Calculated properties

Within PBEsol, BaRu2SbP in I4mm is found to have a K0 of 79 GPa.
Within r2SCAN, Ce2GaAl4Si in Amm2 is found to have a K0 of 77 GPa.
LaY2Zn6Al6 in Fmmm was studied in PET-OMat-S (machine-learned potential), where its K0 equals 77 GPa.
Within PBEsol, SbGaN2 in P-3m1 is found to have a K0 of 57 GPa.
Within rVV10, TaZrSTe3 in P3m1 is found to have a K0 of 34 GPa.
In3ScO6 in R-3 (on the lattice of Y3ScO6) was studied in PBEsol, where its K0 equals 110 GPa.
CaLaYCu6 in P6/mmm was studied in PBEsol, where its K0 equals 73 GPa.
Experimentally, BaO2 (I4/mmm) has a bulk modulus of 105 GPa. Within r2SCAN, tetragonal barium peroxide is found to have a K0 of 78 GPa.
Within r2SCAN, HfPtMn in I4mm is found to have a K0 of 145 GPa.
Within PET-OMat-S (machine-learned potential), EuMg2La in Fm-3m is found to have a K0 of 27 GPa.
Cd5Be2Se2Te5 in R3m was studied in SevenNet-l3i5+D3(BJ) (machine-learned potential), where its K0 equals 44 GPa.
Within r2SCAN, Sn3HfO8 in C222 is found to have a K0 of 174 GPa.